First-principles data

[r2SCAN+rVV10 with HSE06 band edges] RuAl2(111) deposited on RuSi(100): valence offset (film less substrate) = 0.578 eV, conduction offset (film less substrate) = 0.476 eV
[r²SCAN] Mn6CoRu [#65]: largest atomic moment = 3.64 μB, magnetisation = 0.96 T, size of the spin polarisation at Fermi level = 3 %, lead of parallel spins over the best other order = -286 meV per magnetic atom
[r2SCAN+rVV10] Ag3AsS3(11-20)/PbS(100) interface: work of separation = 0.539 J/m², shortest distance across = 2.46 Å, interface dipole = 0.606 eV
[r2SCAN+rVV10] Rh(110)/YF3(111) interface (remark: this method failed a lab check: work of separation): work of separation = 0.838 J/m²
[r2SCAN+rVV10] MgCu2(110)/Ba2ZnBi2(010) interface (remark: this method failed a lab check: work of separation): work of separation = 1.19 J/m²
[r2SCAN+rVV10] BiGaO3(001)/CaO(100) interface: work of separation = 0.607 J/m², shortest distance across = 2.29 Å, interface dipole = 1.87 eV
[r2SCAN+rVV10] BiO2(100)/trigonal Si3N4(10-10) interface: work of separation = 1.84 J/m², shortest distance across = 1.61 Å, interface dipole = -1.55 eV
[r2SCAN+rVV10] Fm-3m YSe(100) on F-43m TiPtSn(100) (remark: this method failed a lab check: work of separation): work of separation = 1.54 J/m²
[r2SCAN+rVV10] Pm-3n Mo3Ga(111) on P-3m1 BaMg2As2(0001): shortest distance across = 2.57 Å, interface dipole = 0.890 eV
[r2SCAN+rVV10] Cmcm CaPtO3(010) on R-3m RbTbSe2(0001): work of separation = 1.81 J/m², shortest distance across = 2.53 Å, interface dipole = 1.21 eV
[r2SCAN+rVV10] ThIr5(0001)/Au(111) interface, fit 2: work of separation = 3.48 J/m², shortest distance across = 2.81 Å, contact potential = -0.0141 eV
[r2SCAN+rVV10 with HSE06 band edges] GeH/arsenene heterobilayer (remark: this method failed a lab check: barrier for holes): hole barrier from the lower sheet into the upper = -0.568 eV